DFT results

At the PBE0-D3(BJ)//ωB97X-D3(BJ) level, the gas-phase abstraction Cu(acac)2 + H → Cu(CH3C(O)CHC(CH2)O)(acac) + H2 (acac: acetylacetonate) (remark: the same calculation in ωB97M-V missed its lab check on activation energies) shows a ΔH‡(298 K) relative to separated reactants on the triplet surface of 15.0 kJ/mol.
At the RPBE//PBE0-D3(BJ) level, the gas-phase reaction Al(C2H5)2F → AlH(C2H5)F + C2H4 (remark: the same calculation in ωB97M-V missed its lab check on main-group barriers) shows a transition-state enthalpy relative to reactants at 298 K, one step of 129.1 kJ/mol.
According to PBE0-D3(BJ)//ωB97X-D3(BJ), the gas-phase protolysis SiH(CH3)3 + N2H4 → SiH(CH3)2(NHNH2) + CH4 (remark: the same calculation in ωB97M-V missed its lab check on activation energies) has an enthalpic barrier at 298 K from infinitely separated reactants along the singlet reaction path of 181.8 kJ/mol.
At the CCSD(T)//PBE0-D3(BJ) level, the gas-phase reaction Pb(OEt)2 → Pb(OH)(OEt) + C2H4 (remark: not checked against measurements) shows a HTS − H_reactants at 298 K, single step of 252.0 kJ/mol.
At the PBE0-D3(BJ) level, the gas-phase reaction Mo(NEt2)4 → MoH(NEt2)3 + EtN=CHMe (remark: not checked against measurements; the saddle lies below the separated products; the products need a change of spin) shows a HTS − H_reactants at 298 K, single step of 112.9 kJ/mol and a one-step entropy change on activation at 298 K and 1 bar of -11 J/(mol K).
At the ωB97M(2)//PBE0-D3(BJ) level, the gas-phase reaction AlEt3 + H2O → AlEt2(OH) + C2H6 (remark: not checked against measurements; the reactants first form a complex; the barrier from the reactants' complex may be much higher) shows a one-step enthalpic barrier at 298 K, measured from the isolated reactants of -11.7 kJ/mol.
According to ωB97M-V//PBE0-D3(BJ), the gas-phase reaction SiPh(OMe)3 + NH3 → SiPh(NH2)(OMe)2 + MeOH (remark: not checked against measurements; the barrier from the reactants' complex may be much higher) has a one-step enthalpic barrier at 298 K, measured from the isolated reactants of 118.8 kJ/mol, a single-step Gibbs energy of the transition state relative to separated reactants at 298 K and 1 bar of 171 kJ/mol, a single-step Gibbs energy of the transition state relative to separated reactants at 500 K and 1 bar of 206 kJ/mol and a single-step Gibbs energy of the transition state relative to separated reactants at 700 K and 1 bar of 239 kJ/mol.
At the PW6B95-D3(BJ)//ωB97X-D3(BJ) level, the gas-phase addition of H2 to MoO2Cl2 to form MoH(O)(OH)Cl2 (remark: not checked against measurements) shows an enthalpic barrier at 298 K from infinitely separated reactants along the singlet reaction path of 175.8 kJ/mol.
According to r2SCAN-D4//PBE0-D3(BJ), the gas-phase reaction Zr(tBu)4 → ZrH(tBu)3 + Me2C=CH2 (remark: not checked against measurements) has a HTS − H_reactants at 298 K, single step of 136.4 kJ/mol.
At the ωB97M(2)//PBE0-D3(BJ) level, the gas-phase reaction InH2Et → InH3 + C2H4 (remark: not checked against measurements) shows a HTS − H_reactants at 298 K, single step of 146.6 kJ/mol.
According to rev-vdW-DF2//PBE0-D3(BJ), the gas-phase reaction Zr(N(CH3)2)3Cp → ZrH(N(CH3)2)2Cp + CH3NCH2 (remark: the same calculation in ωB97M-V missed its lab check on main-group barriers) has a transition-state enthalpy relative to reactants at 298 K, one step of 172.8 kJ/mol.
At the ωB97M-V//PBE0-D3(BJ) level, the gas-phase reaction TaMe5 + H2S → TaMe4(SH) + CH4 (remark: not checked against measurements; the barrier from the reactants' complex may be much higher) shows a one-step enthalpic barrier at 298 K, measured from the isolated reactants of 26.8 kJ/mol, a single-step Gibbs energy of the transition state relative to separated reactants at 298 K and 1 bar of 77 kJ/mol, a single-step Gibbs energy of the transition state relative to separated reactants at 500 K and 1 bar of 110 kJ/mol and a single-step Gibbs energy of the transition state relative to separated reactants at 700 K and 1 bar of 142 kJ/mol.
At the PBE0-D3(BJ) level, the gas-phase reaction Si(nPr)Cl3 + HF → SiFCl3 + C3H8 (remark: not checked against measurements; the barrier from the reactants' complex may be much higher) shows a one-step enthalpic barrier at 298 K, measured from the isolated reactants of 159.9 kJ/mol and an Eyring activation entropy of one step at 298 K and 1 bar, with separated reactants as reference of -152 J/(mol K).
At the ωB97M-V//ωB97X-D3(BJ) level, the gas-phase protolysis CoCp(CO)2 + HCOOH → Co(HCOO)(CO)2 + CpH (remark: this method missed its lab check on activation energies) shows an enthalpic barrier at 298 K from infinitely separated reactants along the singlet reaction path of 146.9 kJ/mol.
At the CCSD(T)//PBE0-D3(BJ) level, the gas-phase reaction SiH3N(C(CH3)(NCH(CH3)2))(CH(CH3)2) → SiHN(C(CH3)(NCH(CH3)2))(CH(CH3)2) + H2 (remark: the same calculation in ωB97M-V missed its lab check on main-group barriers) shows a transition-state enthalpy relative to reactants at 298 K, one step of 233.1 kJ/mol.
According to ωB97M-V//PBE0-D3(BJ), the gas-phase reaction Li(NEtMe) → LiH + MeN=CHMe (remark: not checked against measurements; the saddle lies below the separated products) has a HTS − H_reactants at 298 K, single step of 80.4 kJ/mol, a ΔG‡ (298 K, 1 bar), one step of 79 kJ/mol, a ΔG‡ (500 K, 1 bar), one step of 78 kJ/mol and a ΔG‡ (700 K, 1 bar), one step of 76 kJ/mol.